Simulation summary

* Ru (0001), bare, reaction Ru(chd)(CO)3 → Ru(chd)(CO)3* (between the inhibitors; Ru(chd)(CO)3 = tricarbonyl(1,3-cyclohexadiene)ruthenium) at a full inhibitor layer of (dimethylamino)trimethylsilane (bound by SiMe3(NMe2) → SiC5H14N* + ½ H2; 1.9 per nm²), 1.57 nm² cell: r2SCAN+rVV10 (remark: not checked against measurements; the inhibitors move aside, over an unknown barrier; the top may be a constrained point on the way into the layer) apparent activation energy relative to the separated reactants -0.50 eV, Ea from the adsorbed state 0.01 eV
* amorphous HfO2 with 6.7 OH per 100 Å² of surface, reaction O-[C5H13O2Si]* + HfCp2Me2 → O-Hf(C5H5)2Me* + [C5H13O2Si]Me* (HfCp2Me2 = bis(cyclopentadienyl)dimethylhafnium) at a full inhibitor layer of trimethoxy(propyl)silane (bound by Si(nPr)(OMe)3 + H* → SiC5H13O2* + CH4O; 2.5 per nm²), less one molecule per cell,, 1.19 nm² cell: HSE06-D3(BJ)//r2SCAN+rVV10 (remark: not checked against measurements; an unconfirmed saddle; one patch of a glass that a learned potential made) apparent activation energy relative to the separated reactants 1.19 eV, Ea from the adsorbed state 2.34 eV
* amorphous H12Si108 (a-Si:H, 10 at.% H), reaction Si-Si + H2 → Si-H + H-Si of one molecule with one Si-Si bond, mean over 3 typical bonds: rev-vdW-DF2 on r2SCAN+rVV10 geometries (remark: barely checked against measurements; a learned potential made the glass; some cells of the glass have a lower form; probably about 0.2 eV too low, to judge by coupled cluster on molecules) transition state energy ETS (referenced to the free gas and pristine glass) 1.91 eV
* amorphous SiO2 with 4.1 OH per 100 Å² of surface, reaction O-H* + Ru(cymene)(chd) → O-Ru(cymene)(chd·H)* (Ru(cymene)(chd) = (1,3-cyclohexadiene)(p-cymene)ruthenium) at a full inhibitor layer of (dimethylamino)trimethylsilane (bound by SiMe3(NMe2) + H* → SiC3H9* + C2H7N; 2.8 per nm²), 1.45 nm² cell: rev-vdW-DF2//r2SCAN+rVV10 (remark: not checked against measurements; a spectator ligand has slipped on or left its metal; one patch of a glass that a learned potential made; the slab has a lower form) apparent activation energy relative to the separated reactants 2.50 eV, Ea from the adsorbed state 3.09 eV, inhibitor-induced shift in transition-state energy (inhibited minus uninhibited surface, each at its best site) 2.98 eV, ΔEr for forming the adsorbed products from the non-interacting reactants 1.66 eV
* amorphous Al2O3 with 7.2 OH per 100 Å² of surface, reaction O-H* + HfCl4 → O-HfCl3* + HCl at a full inhibitor layer of butylphosphonic acid (bound by BuPO3H2 + OH* → PC4H10O3* + H2O; 5.4 per nm²), less one molecule per cell,, 1.11 nm² cell: rev-vdW-DF2//r2SCAN+rVV10 (remark: not checked against measurements; from a constrained structure, not a true saddle; one patch of a glass that a learned potential made; the products lie above the transition state; the reference layer relaxed to a lower form; the slab has a lower form; the top may be a constrained point on the way into the layer) apparent activation energy relative to the separated reactants -0.30 eV, inhibitor-induced shift in transition-state energy (inhibited minus uninhibited surface, each at its best site) 1.02 eV
* amorphous In2O3, reaction In-O + H2O → In-OH + H-O of one molecule with one In-O bond, at one 2.07 Å bond picked for a low transition state and for a low product, with the attacked In bonded to 5 O, and the leaving O to 3 In at angles of 90° and 143° to the bond: PBE0-D3(BJ) on r2SCAN+rVV10 geometries (remark: barely checked against measurements; a learned potential made the glass; other bonds change too; probably about 0.2 eV too low, to judge by coupled cluster on molecules; the search is unsure in glasses with a metal; the attacked bond doesn't fully break; a higher saddle may lie on the way) transition state energy ETS (referenced to the free gas and pristine glass) 0.27 eV
* W (110), bare, reaction Mo(NMe2)4 → C8H23MoN4* + H* (by C-H scission; Mo(NMe2)4 = tetrakis(dimethylamido)molybdenum) at a full inhibitor layer of acetylacetone (enol) (bound by Hacac → C5H7O2* + ½ H2; 2.7 per nm²), 1.48 nm² cell: optB88-vdW//r2SCAN+rVV10 (remark: not checked against measurements) apparent activation energy relative to the separated reactants 0.95 eV, Ea from the adsorbed state 1.84 eV, inhibitor-induced shift in transition-state energy (inhibited minus uninhibited surface, each at its best site) 4.59 eV
* amorphous Si3N4 surface with 4.3 NH2 nm⁻² and 4.3 NH nm⁻², reaction [C5H9O2]* + Ru(tmm)(CO)3 → [C5H9O2]Ru(tmm)(CO)2* + CO (Ru(tmm)(CO)3 = tricarbonyl(trimethylenemethane)ruthenium) at a full inhibitor layer of pivalic acid (bound by tBuCOOH + NH2* → C5H9O2* + NH3; 3.4 per nm²), less one molecule per cell,, 1.16 nm² cell: HSE06-D3(BJ)//r2SCAN+rVV10 (remark: not checked against measurements; its edge-sharing tetrahedra may be unusually reactive; one patch of a glass that a learned potential made; the slab has a lower form) apparent activation energy relative to the separated reactants 1.18 eV, Ea from the adsorbed state 1.90 eV, ΔEr for forming the adsorbed products from the non-interacting reactants 0.91 eV, ΔE_rxn (separated reactants → separated products) 0.93 eV
* m-ZrO2(-111) hydroxylated with 4.5 bridging OH nm⁻², reaction O-H* + MoCl5 → O-MoCl4* + HCl at a full inhibitor layer of acetylacetone (enol) (bound by Hacac + OH* → C5H7O2* + H2O; 3.0 per nm²), 1.33 nm² cell: r2SCAN+rVV10 (remark: not checked against measurements; an unconfirmed saddle) apparent activation energy relative to the separated reactants 1.15 eV, inhibitor-induced shift in transition-state energy (inhibited minus uninhibited surface, each at its best site) 3.24 eV
* bare (100) face of TiN, reaction [C6H4N3]* + Ru(tmm)(CO)3 → [C6H4N3]Ru(tmm)(CO)2* + CO (Ru(tmm)(CO)3 = tricarbonyl(trimethylenemethane)ruthenium) at a full inhibitor layer of benzotriazole (bound by benzotriazole → C6H4N3* + ½ H2; 5.0 per nm²), 1.78 nm² cell: optB88-vdW//r2SCAN+rVV10 (remark: not checked against measurements; from a constrained structure, not a true saddle; other bonds change too) apparent activation energy relative to the separated reactants 5.77 eV, Ea from the adsorbed state 6.27 eV
* amorphous porous organosilicate (SiCOH) with a 2:3 molar ratio of methyl groups to silicon (Si27C18O45H54 structural model), reaction Si-CH3 + NH3 → Si-NH2 + CH4 of one molecule with one Si-CH3 bond, at one 1.84 Å bond picked for a low transition state, with the attacked Si bonded to 3 O and 1 C, and the leaving C to 3 H and 1 Si at angles of 109°, 112° and 112° to the bond: rev-vdW-DF2 on r2SCAN+rVV10 geometries (remark: barely checked against measurements; the glass is a bond-switching model; probably about 0.2 eV too low, to judge by coupled cluster on molecules) transition state energy ETS (referenced to the free gas and pristine glass) 1.91 eV, activation energy relative to the molecule's lowest-energy state next to the bond 2.16 eV
* Cu (111), bare, reaction Hf(OtBu)4 → C16H35HfO4* + H* (by C-H scission; Hf(OtBu)4 = tetrakis(tert-butoxo)hafnium) at a full inhibitor layer of ethanol (bound by EtOH → C2H5O* + ½ H2; 4.7 per nm²), less one molecule per cell,, 1.48 nm² cell: r2SCAN+rVV10 (remark: not checked against measurements; the inhibitors move aside, over an unknown barrier) apparent activation energy relative to the separated reactants 0.67 eV, Ea from the adsorbed state 1.64 eV, inhibitor-induced shift in transition-state energy (inhibited minus uninhibited surface, each at its best site) 1.01 eV, ΔEr for forming the adsorbed products from the non-interacting reactants -0.07 eV